compound  symmetry  theory  formation energy [eV/atom]
Be2Ge2PBi3  C2  r²SCAN+D3(BJ)  0.14